crystal, symmetry, case, theory, remark, surface energy [J/m²], observed
AlGa2B2As5(010) surface, No. 8, 7.4 Å thick film, MACE-MPA-0 (machine-learned potential), -, 0.42, -
InCuO3(11-20) surface, No. 160, 6.8 Å thick film, MACE-MPA-0 (machine-learned potential), -, 0.78, -
PdIrLa2(110) surface, No. 123, 5.0 Å thick film, DFT (PBEsol), -, 0.73, -
InCu2(001) surface, No. 63, 6.4 Å thick film, r2SCAN+D4, -, 1.21, -
Au2Cu3, Immm, "(110) surface, 8.6 Å film", DFT (PBEsol), -, 1.34, Cu0.6Au0.4 (alloy): mean surface energy = 0.93 J/m² (1123 K)
NbIr8, I4/mmm, "(110) surface, 5.8 Å film", r2SCAN meta-GGA, -, 2.98, -
TaAs(11-20) surface, No. 194, 10.0 Å thick film, SevenNet-l3i5 (machine-learned potential), -, 1.51, -
NH4At(110) surface, No. 215, 6.2 Å thick film, r2SCAN+D3(BJ), -, 0.20, -
Al2In2AsSb3(11-20) surface, No. 156, 8.8 Å thick film, MACE-MPA-0 (machine-learned potential), -, 0.40, -
Ir2HfMg(110) surface, No. 123, 4.5 Å thick film, DFT-LDA, doubtful: it includes the strain energy of another functional's geometry, 2.34, -
FeCr2Se4, C2/m, "(010) surface, 9.0 Å film", r2SCAN meta-GGA, -, 0.75, -
HgIn6Te4(110) surface, No. 2, 4.0 Å thick film, r2SCAN+SOC, doubtful: it includes the strain energy of another functional's geometry, 0.16, -
RhLaMgSi2(100) surface, No. 119, 10.3 Å thick film, r2SCAN+SOC, doubtful: it includes the strain energy of another functional's geometry, 1.47, -
VTc, Pm-3m, "(110) surface, 8.5 Å film", r2SCAN+SOC, -, 3.24, -
GaNi2Mg(110) surface, No. 123, 6.2 Å thick film, DFT-LDA, doubtful: it includes the strain energy of another functional's geometry, 1.51, -
Ni4Nb(001) surface, No. 74, 12.2 Å thick film, PET-OMat-S (machine-learned potential), -, 2.20, -
Ti2FeAl3, P63/mmc, "(10-10) surface, 13.1 Å film", DFT (PBEsol), -, 1.80, -
ordered Zr0.8Ti0.2C(110) surface, No. 139, 9.2 Å thick film, r2SCAN+SOC, -, 1.65, -
GaLa2Te(001) surface, No. 63, 8.7 Å thick film, SevenNet-l3i5 (machine-learned potential), -, 0.54, -
BaIn2Ga, Amm2, "(010) surface, 10.1 Å film", r2SCAN+SOC, doubtful: it includes the strain energy of another functional's geometry, 0.48, -
ZnLaSi(11-20) surface, No. 187, 23.0 Å thick film, GAM, doubtful: it includes the strain energy of another functional's geometry, 1.06, -
In3CuIr2Mg3(10-10) surface, No. 189, 6.6 Å thick film, PET-MAD-S 1.6 (machine-learned potential), -, 1.40, -
Nb3PdS6, R-3, "(11-20) surface, 11.6 Å film", HSE06 hybrid DFT, doubtful: it includes the strain energy of another functional's geometry, 0.24, -
Al4AgYGe2(11-20) surface, No. 166, 8.4 Å thick film, DFT (PBEsol), -, 1.12, -